{"compound": "α-quartz SiO2", "system": "point defect Pt_Si, charge 0, spin 1, about C2 symmetry, nucleus: Pt with 4 O at 1.87 to 1.89 Å, part of the defect and with the most spin", "method": "PBEsol on HSE06 geometries", "spin density integrated over the atom's Voronoi cell [electrons]": 0.931}
{"compound": "4H-SiC", "space_group": "P6_3mc, #186", "system": "Ti_Si-V_Si pair, 4H polytype, charge -2, spin 1, on the hexagonal site of Si and the quasi-cubic site of Si, about Cs symmetry, nucleus: Ti with 4 C at 1.85 to 2.10 Å, part of the defect, 4.4 Å from the atom with the most spin", "method": "DFT-HSE06", "spin density integrated over the atom's Voronoi cell [electrons]": -0.006, "d-orbital spin population in the atom's PAW sphere [electrons]": -0.007}
{"compound": "monoclinic HfO2", "system": "point defect W_Hf, charge 0, spin 1, about C1 symmetry, nucleus: W with 7 O at 2.02 to 2.19 Å, part of the defect and with the most spin", "method": "DFT-HSE06", "spin density integrated over the atom's Voronoi cell [electrons]": 1.519, "l = 0 projected spin population in the atom's PAW sphere [electrons]": 0.071, "integrated p spin density inside the atomic PAW sphere [electrons]": 0.006, "d-orbital spin population in the atom's PAW sphere [electrons]": 1.443, "f-projected spin magnetization within the atom's PAW sphere [electrons]": 0.001}
{"compound": "hafnon (HfSiO4)", "system": "point defect V_Hf, charge +2, spin 1, about C2 symmetry, nucleus: Hf with 8 O at 2.11 to 2.29 Å, 4.23 Å from the atom with the most spin, mean of 2 alike", "method": "PBEsol on HSE06 geometries", "remark": "the state is in doubt", "spin density integrated over the atom's Voronoi cell [electrons]": 0.000}